Simulation summary

## gaseous SeH(vinyl)⁺, doublet, cation of: hydrido(vinyl)selenium
ωB97X-D3(BJ) results
distance from central Se to ligand H: 1.471 Å
distance from central Se to ligand C: 1.825 Å
θ_C-Se-H: 96 degrees

## near-interfacial H_i defect in the SiO₂-on-Si(001) structure (model #2), 0.4 Å into the Si from interface 2, bonded to 2 Si at charge +1, bonded to 1 Si at charge -1
HSE results
remark: one site in one model; a metastable level; its depth differs with its charge; this method missed its lab check; includes rebonding
optical (vertical) transition level ε_opt(0→+1) above the valence band edge of Si: -0.09 eV
E_relax after vertical transition (0 → +1): 1.02 eV
mass-weighted distortion ΔQ (+1/0): 6.1 amu^½ Å

## bare Rh(111), Si atom (bonded to O and 3 C) of intact adsorbed SiMe3(OMe), coverage 1.01 per nm²
PBEsol ΔSCF on r²SCAN+rVV10 geometries results
remark: its lab check passed, but had no case like this; the hole is probably overscreened in this small cell
binding energy Eb of the silicon 2p3/2 level with respect to the Fermi energy after calibration to one experimental line: 100.91 eV

## amorphous In-Ga-Zn oxide (In:Ga:Zn = 3:1:1), In atom (neighbours O at 2.00, 2.05, 2.08 and 2.14 Å; nearest metal Zn at 2.86 Å; 2.61 Å from the defect) at interstitial H (charge +1; as a hydroxyl; nearest metals In at 2.6 Å, In at 2.7 Å, In at 2.8 Å, Ga at 2.8 Å and In at 3.0 Å)
LAK ΔSCF on r²SCAN geometries results
remark: not checked against measurements; a learned potential made the glass; without the cell's charged background, about 0.2 eV higher per unit of positive charge
In 3d core-level binding energy shift relative to the In average in the defect-free film: 0.36 eV

## gas-phase dissociation ZnMe(OEt) → Zn(OEt) + CH3
ωB97M-V//ωB97X-D3(BJ) results
remark: not checked against measurements
ΔE_diss(0 K): 3.25 eV

## HfO₂ on SiO₂ (both amorphous), Si atom (bonded to 4 O at 1.61 to 1.65 Å; 2.8 Å from the defect's centre; 1.8 Å into the amorphous SiO2 from the interface) at interstitial H (charge -1; 2.3 Å into the amorphous SiO2 from the interface) in a stack
PBEsol ΔSCF on HSE06 geometries results
remark: atoms' shifts narrowly missed their lab check; one small model of the interface; the frozen core made Si's shifts 12% too large in test molecules
Si 2p XPS peak shift toward higher binding energy from the average position inside the amorphous SiO₂ before the defect is introduced: -1.00 eV
ΔE_init(Si 2p) relative to the mean binding energy inside defect-free a-SiO₂: -0.71 eV
final-state relaxation component of the silicon 2p photoemission shift from the average line inside the amorphous SiO₂ before the defect is introduced: -0.29 eV

## reaction SiClI2* → SiI2* + Cl* on Si-terminated ZrSi2(021) (axes c < a < b)
harmonic transition-state theory on rev-vdW-DF2 results
remark: this method missed its lab check on barriers; the saddle has no imaginary mode on a rigid slab; the surface itself rearranges; the saddle is mainly another motion than the bond's breaking
log₁₀ of the forward rate constant kf (s⁻¹) at 200 °C: 8.5
log₁₀ of the forward rate constant kf (s⁻¹) at 300 °C: 9.1
log₁₀ of the forward rate constant kf (s⁻¹) at 400 °C: 9.6
log₁₀(k_−1/s⁻¹), reverse step, per site with θ = 1 for each reacting adsorbate, T = 300 °C: 2.5

## InGaZnO₄ (space group P2/m, No. 10), Mg–Zn defect pair (Mg_Zn–Zn_Ga), Ga and Zn ordered in rows, charge 0, spin 1/2, about C1 symmetry, nucleus: Zn with 4 O at 1.94 to 1.99 Å, part of the defect, 2.54 Å from the atom with the most spin
HSE results
⁶⁷Zn quadrupolar coupling constant CQ: 6.01 MHz
asymmetry of the EFG tensor: 0.19
integrated spin magnetization in the atom's Voronoi volume: 0.007 electrons
s contribution to the site's PAW-sphere spin magnetisation: -0.005 electrons
l = 1 component of the spin population in the atom's PAW sphere: -0.006 electrons
atomic d spin population ρd (PAW sphere): 0.019 electrons